DFT results

formula; case; method; remark; desorption energy of the etching product [eV]
SnF4(001); reaction Sn(CH3COO)2* + 2 F* → Sn vacancy + SnF2(CH3COO)2(g) at a top Sn atom (originally bonded to 6 F), 1.65 nm² surface cell; rev-vdW-DF2//r²SCAN+rVV10; not checked against measurements; 2.91
surface-fluorinated monoclinic ZrO2(-111) (F coverage: 18.0 atoms/nm²); "reaction Zr(NH3)2* + 4 F* → Zr vacancy + ZrF4(NH3)2(g) at a top Zr atom (originally bonded to 6 F; already out on the surface, 6.4 Å from its lattice site), restructured surface, 1.33 nm² supercell"; HSE06-D3(BJ)//r²SCAN+rVV10; "not checked against measurements; the last uptake includes an O atom's return to its site; the surface has many rebuilt forms, and lower ones may exist; the surface is metastable, as it has a lower form"; 3.57
HfF4(100); reaction Hf(NH2)2* + 2 F* → Hf vacancy + HfF2(NH2)2(g) at a top Hf atom (originally bonded to 6 F), 1.52 nm² surface cell; HSE06-D3(BJ)//r²SCAN+rVV10; not checked against measurements; 4.04
α-Al2O3(0001) slab with a fluorinated surface holding 10.2 F per nm²; reaction Al(OH)2* + F* → Al vacancy + AlF(OH)2(g) at a top Al atom (originally bonded to 3 F and 3 O), restructured surface, 1.37 nm² supercell; rev-vdW-DF2//r²SCAN+rVV10; "not checked against measurements; the surface has many rebuilt forms, and lower ones may exist"; 5.08